r2SCAN on r2SCAN+rVV10 geometries predicts that a free-standing ZrO2 slab (parent phase: antipolar orthorhombic Pbca, orientation: (001), cation layers: 6) (orientation indexed to a 10.1 × 5.3 × 5.1 Å cell, clean slab, 1 substitutional Al at Zr sites with 1 interstitial H in each 53 Å² lateral cell, dopants one cation layer below the surface) (remark: not checked against measurements; includes a lasting rearrangement of the host) has a solution energy (taking up corundum and H2O and giving off monoclinic ZrO2) of -0.301 eV per Al and a change on doping in the vacuum-level step (face near the dopants minus far face) of 1.21 eV.
r2SCAN+rVV10 gives an m-HfO2 (111) slab in vacuum (P21/c, 6 cation layers) (bare, 1 Al_Hf + 1 H_i per 49 Å² cell, dopants in the second cation layer) (remark: not checked against measurements) a solution energy (taking up corundum and H2O and giving off monoclinic HfO2) of 0.854 eV per Al and a change on doping in the vacuum-level step (face near the dopants minus far face) of -0.02 eV.